Simulation summary

## antiperovskite Ca3PbO (Pm-3m)
DFT-PBEsol results
formation energy: -1.63 eV/atom

## CaI2 (P-3m1, No. 164), (0001) surface plane
r2SCAN+rVV10 results
IP: 7.00 eV

## Al2TeSe2 (I41md, No. 109), P_Se
r2SCAN+rVV10, against HSE06's band edges results
donor transition level below the conduction band minimum: 2.88 eV
energy of the defect's acceptor level (E_VBM = 0): 0.81 eV
depth of the deepest CTL from the closest band edge: 0.81 eV

## Ba3Y2O5Se (P4/mmm)
DFT-r2SCAN results
magnetic moment: 0.00 μB per atom